Formula & Space group & System & Functional & Remark & Result & expt. \\
\hline
aluminum oxide & No. 60 & magnesium dopant on an aluminum site & r2SCAN with HSE06 band edges & further charges may be stable & ε(0/1−) − E$_{v}$ 1.70 eV; E$_{c}$ − ε(0/1−) 5.79 eV & Al2O3 (phase not stated): defect level above the valence band 0.7 eV (for Mg, acceptor, Al site, hole emission energy, thermal annealing kinetics) \\
Sr$_{2}$ZnP$_{2}$ & No. 36 & lanthanum dopant on a strontium site, on the 4a site, fractional coordinates 0, 0.03, 0 & DD-RSH-CAM & - & ε(1+/0) − E$_{v}$ 1.65 eV; E$_{c}$ − ε(1+/0) 0.02 eV & - \\
La3CuSiS7 & P63 & N on S's site, site 6c at 0.12 0.59 0.28 & r2SCAN with HSE06 band edges & - & ε(0/1−) − E$_{v}$ 0.65 eV; E$_{c}$ − ε(0/1−) 2.02 eV & - \\
In2Ge2O7 & Fd-3m & Mg on In's site & r2SCAN with HSE06 band edges & further charges may be stable & ε(0/1−) − E$_{v}$ 0.95 eV; E$_{c}$ − ε(0/1−) 2.14 eV & - \\